{"formula": "Au₂ZnSiS₄", "sg": "No. 121", "xc": "r2SCAN+SOC", "calculated direct gap Eg,dir [eV]": 0.630}
{"formula": "ZnTe", "sg": "No. 186", "case": "pressure: 2 GPa", "xc": "evGW0@r2SCAN", "calculated band gap [eV]": 2.76, "measured": "ZnTe (cubic, F-43m) at ambient pressure: band gap = 2.25 eV (300 K)"}